DFT results

Within DFT-LDA, a sheet of NiBr2 is found to have an ionization potential of 6.13 eV.